Within detailed balance with unit sticking on optB88-vdW//rev-vdW-DF2, CH3I adsorbed on Si-terminated Mo5Si3(110) (remark: the same calculation in rev-vdW-DF2 missed its lab check on binding energies) is found to have a log10 of the desorption rate constant in s⁻¹ (200 °C) of 6.6, a log10 of the desorption rate constant in s⁻¹ (300 °C) of 8.0 and a log10 of the desorption rate constant in s⁻¹ (400 °C) of 9.1.

Within detailed balance with unit sticking on r2SCAN+rVV10//rev-vdW-DF2, O2 adsorbed on Ir(100) (remark: the same calculation in rev-vdW-DF2 missed its lab check on binding energies) is found to have a log10 of the desorption rate constant in s⁻¹ (200 °C) of -3.5, a log10 of the desorption rate constant in s⁻¹ (300 °C) of 0.0 and a log10 of the desorption rate constant in s⁻¹ (400 °C) of 2.5.

Within detailed balance with unit sticking on r2SCAN+rVV10//rev-vdW-DF2, CH4 at Al-terminated ZrAl3(110) (D0₂₃ phase) (remark: the same calculation in rev-vdW-DF2 missed its lab check on binding energies) is found to have a log10 of the desorption rate constant in s⁻¹ (200 °C) of 11.3, a log10 of the desorption rate constant in s⁻¹ (300 °C) of 11.4 and a log10 of the desorption rate constant in s⁻¹ (400 °C) of 11.4.

AlH(CH3)F adsorbed on Al/Ru-terminated RuAl(110) was studied in detailed balance with unit sticking on optB88-vdW//rev-vdW-DF2 (remark: the same calculation in rev-vdW-DF2 missed its lab check on binding energies; some starts fell apart, so it may be short-lived), where its log10 of the desorption rate constant in s⁻¹ (200 °C) equals -10.9, its log10 of the desorption rate constant in s⁻¹ (300 °C) equals -6.0 and its log10 of the desorption rate constant in s⁻¹ (400 °C) equals -2.6.